Calculated properties

Formula & Case & Method & Remark & Result \\
\hline
V_Si near the SiO$_{2}$/Si(111) interface & 3.8 Å into the Si from interface 2, at a site bonded to 4 Si, Fermi level at the VBM of Si, against Si & HSE & one site in one model; not checked against measurements & formation energy (q = -2) 5.98 eV \\
Me-amd adsorbed on Al/Cu-terminated η2-CuAl(001) (axes b < c < a) & Me-amd: N,N'-dimethylacetamidinate & rev-vdW-DF2 & this method missed its lab check & formation energy taking CH$_{4}$(g), NH$_{3}$(g) and H$_{2}$(g) as reference states 2.12 eV \\
a Si vacancy near the interface of SiO2 on the polar faces of 4H-SiC (model 4) & 1.3 Å into the 4H-SiC from interface 2, the C face, (000-1), of 4H-SiC against SiO2, at a site bonded to 4 C, Fermi level at the VBM of 4H-SiC, against Si & HSE & one site in one model; the defect moves or rebonds away from this site; includes a wider rearrangement of the stack; not checked against measurements & formation energy (q = +2) 0.25 eV \\
interstitial H at the interfaces of Si$_{3}$N$_{4}$ on both polar surfaces of GaN & 1.0 Å into the amorphous Si3N4 from interface 1, the Ga face, (0001), of GaN against Si3N4, bonded to 1 N at charge +1, bonded to 1 Si at charge -1, Fermi level at the VBM of GaN, against H2 molecules & HSE & one site in one model; the defect moves or rebonds away from this site; not checked against measurements & formation energy (q = 0) 1.79 eV; formation energy (q = -1) 3.16 eV \\
Pt(CH3)3Cp adsorbed on Si-terminated PtSi(011) (axes b < a < c) precovered with 2.5 H per nm² & 1.58 nm² cell & RPBE//rev-vdW-DF2 & the same calculation in rev-vdW-DF2 missed its lab check on clean surfaces & formation energy (against Pt(CH3)3Cp(g)) 0.19 eV; change in adsorption energy relative to the clean surface (positive = weaker binding) 0.07 eV \\
COOH adsorbed on Rh(211) precovered with hexafluoroacetylacetonate at 1.7 per nm² & 1.78 nm² cell, hfac: hexafluoroacetylacetonate & optB88-vdW//rev-vdW-DF2 & the same calculation in rev-vdW-DF2 missed its lab check on clean surfaces; the layer has a lower arrangement that the search missed; the search may have missed a lower arrangement of the layer & formation energy taking H$_{2}$O(g), CH$_{4}$(g) and H$_{2}$(g) as reference states 0.61 eV \\
CHCHCH(ads) on Ni$_{2}$Al$_{3}$(10$\bar{1}$1) with Al termination & - & optB88-vdW//rev-vdW-DF2 & the same calculation in rev-vdW-DF2 missed its lab check & reaction energy of formation from gaseous CH$_{4}$ and gaseous H$_{2}$ 2.23 eV \\
HCO on the (321) surface of molybdenum precovered with 2.7 CH$_{2}$CHCH$_{2}$ species per nm² & 1.11 nm² cell & RPBE//rev-vdW-DF2 & the same calculation in rev-vdW-DF2 missed its lab check on clean surfaces & formation energy taking CH$_{4}$(g), H$_{2}$O(g) and H$_{2}$(g) as reference states 1.31 eV; change in adsorption energy relative to the clean surface (positive = weaker binding) 0.42 eV \\
CH$_{3}$CH$_{2}$CH$_{2}$CH adsorbed on the Al/Ru-terminated RuAl(110) surface & - & r2SCAN+rVV10//rev-vdW-DF2 & the same calculation in rev-vdW-DF2 missed its lab check; some starts fell apart, so it may be short-lived; the slab's lower magnetic state isn't used & reaction energy of formation from gaseous CH$_{4}$ and gaseous H$_{2}$ 2.34 eV \\
HCOO on the (0001) surface of ruthenium precovered with 2.9 PF$_{3}$ species per nm² & 1.02 nm² cell & RPBE//rev-vdW-DF2 & the same calculation in rev-vdW-DF2 missed its lab check on clean surfaces & formation energy taking H$_{2}$O(g), CH$_{4}$(g) and H$_{2}$(g) as reference states 1.64 eV; change in adsorption energy relative to the clean surface (positive = weaker binding) 0.07 eV \\
near-interface H interstitial in Al$_{2}$O$_{3}$/Ge(001) & 0.7 Å into the amorphous Al2O3 from interface 1, the upper (001) face of Ge against Al2O3, bonded to 1 O at charge +1, bonded to 1 O at charge -1, Fermi level at the VBM of Ge, against H2 molecules & r²SCAN & one site in one model; includes a wider rearrangement of the stack; the H stays a proton, with its electrons on the stack's own atoms; its depth differs with its charge; not checked against measurements & formation energy (q = -1) -1.06 eV \\
H_i near a-SiO$_{2}$ on β-Ga$_{2}$O$_{3}$($\bar{2}$01) & 0.1 Å into the β-Ga2O3 from interface 2, bonded to 1 O at charge +1, bonded to 1 Ga at charge -1, Fermi level at the VBM of β-Ga2O3, against H2 molecules & r²SCAN & one site in one model; the H stays a proton, with its electrons on the stack's own atoms; not checked against measurements & formation energy (q = 0) 1.14 eV \\
interstitial H near the interface of SiO2 on GaN(1-100) & 3.5 Å into the amorphous SiO2 from interface 2, bonded to 1 O at charge +1, bonded to 1 Si at charge -1, Fermi level at the VBM of GaN, against H2 molecules & HSE & one site in one model; its depth differs with its charge; not checked against measurements & formation energy (q = +1) -2.24 eV \\
single hydrogen atom at an oxygen vacancy site in amorphous In-Si-Zn oxide, cation ratio In:Si:Zn = 3:1:2 & mean over sites, Fermi level at the conduction band minimum, against ½O2 and ½H2 & HISS & a learned potential made the glass; not checked against measurements & defect formation energy, q = +1 3.52 eV \\
H interstitial near the amorphous Al$_{2}$O$_{3}$/bixbyite In$_{2}$O$_{3}$(001) interface & 2.6 Å into the bixbyite In2O3 from interface 2, bonded to 1 O at charge +1, bonded to 1 In at charge -1, Fermi level at the VBM of bixbyite In2O3, against H2 molecules & HISS & one site in one model; not checked against measurements & formation energy (q = +1) -3.37 eV; formation energy (q = 0) 2.73 eV; formation energy (q = -1) 5.39 eV \\
one added water molecule, intact or split into two hydroxyls, in amorphous Ga-Zn oxide (Ga:Zn = 1:2) & at a site beside a void where it rests at charge 0 as two hydroxyls, with O bonded to Ga at 1.92 Å, Zn at 2.00 Å, Zn at 2.19 Å, and O bonded to Ga at 1.86 Å, Zn at 1.95 Å, Fermi level at the conduction band minimum, against water vapour & r²SCAN & a learned potential made the glass; not checked against measurements, and a related check on crystals missed; without dispersion; one site in one model & defect formation energy, q = 0 -1.33 eV \\